| crystal | space group | functional | total magnetic moment per atom [μB/atom] |
|---|---|---|---|
| Cu2InMnSe4 | I-42m, tetragonal | PBEsol | 0.50 |